With r2SCAN+rVV10, we obtain for a neutral Sn atom on Si's site in H-covered 4H-SiC(000-1) (0.98 nm² cell) (remark: charges from the smooth valence density) a Bader charge of the Sn atom (in the second atomic layer) of 1.54 e, a Bader charge of the Sn atom (in the fourth atomic layer) of 1.57 e and a Bader charge of the Sn atom (in the sixth atomic layer) of 1.53 e.

With r2SCAN+rVV10, we obtain for a top Sn atom (originally bonded to 6 F) carrying 1 CH3 (the surface has 1 F fewer) on SnF4(001) facet (1.65 nm² surface cell) a q_Bader(Sn) of 2.47 e, a combined Bader charge of the ligands of -0.14 e, a displacement of the Sn atom away from the surface of 0.15 angstrom, a smallest bond length linking the tin atom to the surface of 2.09 angstrom and a number of bonds still linking the Sn atom to the surface of 4.

With HSE06, we obtain for Sn on Mo's site beside a vacancy of S in free-standing monolayer 2H-MoS2 (remark: such sites, shapes and spins missed their lab check) a Bader (QTAIM) charge of the Sn atom, q = -1 of 1.21 e, a net spin polarization N_↑ − N_↓ in the -2 charge state of 0.0 Bohr magnetons, a d(Sn–S) to the nearest neighbour at q = -2 of 2.56 angstrom and a Bader (QTAIM) charge of the Sn atom, q = -2 of 1.24 e.